- oxygen interstitial near the heterointerface of an amorphous HfO₂ film on amorphous Al₂O₃, 5.8 Å into the amorphous HfO2 from interface 1, bonded to 3 Hf + 1 O at charge +2, bonded to 4 Hf at charge -2: hybrid DFT (HSE06) (remark: one site in one model; a metastable level; the glass itself may hold the carrier; includes a wider rearrangement of the stack; the defect moves or rebonds away from this site; not converged with the cell's size; its depth differs with its charge; this method missed its lab check; includes rebonding) vertical charge transition level above the VBM of amorphous HfO₂ (charge -1 → -2) 2.57 eV, energy gained by relaxing the defect in charge state -2 from the geometry of charge state -1 1.63 eV, configuration coordinate displacement ΔQ for the -1/-2 transition 7.1 amu^½ Å